First-principles data

DD-RSH-CAM predicts that an Ir dopant on an Al site in GaAl7N8 (space group Cm, #8) (alloy with ordered site occupancy, 4b crystallographic site with 4 adjacent nitrogen atoms, 1.89 Å away on average) has a closest iridium–nitrogen distance, charge state +2 of 1.90 Å, a displacement of Ir from the lattice site in charge state +2 of 0.14 Å, a closest iridium–nitrogen distance, charge state +1 of 1.98 Å, a displacement of Ir from the lattice site in charge state +1 of 0.17 Å, a closest iridium–nitrogen distance, charge state 0 of 2.03 Å and a displacement of Ir from the lattice site in charge state 0 of 0.11 Å.
DD-RSH-CAM gives an Ir dopant on a C site in Si2CN4 (silicon carbodiimide nitride) (space group Aea2, #41) a closest iridium–nitrogen distance, charge state -1 of 1.65 Å, a displacement of Ir from the lattice site in charge state -1 of 0.55 Å, a closest iridium–nitrogen distance, charge state -2 of 1.74 Å, a displacement of Ir from the lattice site in charge state -2 of 1.18 Å, a closest iridium–nitrogen distance, charge state -3 of 1.79 Å and a displacement of Ir from the lattice site in charge state -3 of 1.11 Å.